compound & symmetry & system & theory & remark & result & observed \\
\hline
barium uranate & R-3m & - & DFT-r2SCAN & - & magnetic moment 0.00 μB per atom & - \\
Al2O3: α-Al2O3 with 1 C and 2 Ga added, and 1 Al and 1 O removed, in charge state −1, structure fc3af6 & - & - & our DFT code (PBEsol) & - & E − E_start -1.58 eV & - \\
GaAs:Be (35% AlAs, [Be] = 10^19 cm⁻³, growth temperature 875 °C, anion share 0.3) & - & - & VASP (PBEsol with hybrid band edges) & - & log10 hole carrier concentration (cm-3) 18.99; log10 of the compensating charge concentration in cm⁻³ 16.83; dopant supersaturation -0.164 eV & - \\
CsAu2Sn2(0001) surface & P-3m1 & - & DFT-r2SCAN & - & vacuum work function 1.07 eV & - \\
TlAlSe2 & I4/mcm & - & DFT-HSE06 & - & magnetic moment 0.00 μB per atom & - \\
BaSrTe2 & R-3m & - & DFT-HSE06 & - & computed band-gap energy 2.32 eV & - \\
CaB2C2 & I4/mcm & - & DFT-HSE06 & - & computed minimum direct energy gap 1.68 eV & - \\
LiAc2Rh3 & R-3m & (0001) surface & DFT-r2SCAN & perhaps lowered by a distortion & surface formation energy 0.97 J m-2 & - \\
KLiBeS2 & I-4m2 & - & DFT-HSE06 & - & computed band-gap energy 4.20 eV & - \\
Pr2FeCoSi6(110) surface & Amm2 & no spin & DFT-r2SCAN & - & surface formation energy 1.35 J m-2 & - \\
rock-salt lanthanum monoselenide & Fm-3m & - & DFT-PBE & - & mass per unit volume 6.36 g/cc; cohesive energy 5.42 eV/atom; D(E_F) 0.68 per eV per atom & cohesive energy 1062 kJ/mol, or 5.503 eV per atom (extrapolated to 0 K from high temperature, Knudsen effusion mass spectrometry) \\
Cs7BiTe & Amm2 & - & r2SCAN+rVV10 & - & layer exfoliation energy 14.3 meV/Å² & - \\